Calculated properties

With HSE06 on r2SCAN geometries, we obtain for an O atom (bonded to 1 In, 1 Ga and 1 Zn; 2.95 Å from the defect) at interstitial H (charge -1; as H on metal; nearest metals Zn at 1.7 Å, In at 2.1 Å, Zn at 2.9 Å, In at 2.9 Å and Ga at 3.3 Å) in low-density amorphous structure of InGaZnO4 at 4.75 grams per cubic centimetre (remark: such values missed their lab check; a learned potential made the glass; usually not the lowest form at this charge) a ¹⁷O quadrupole coupling constant (C_Q) of 4.70 MHz.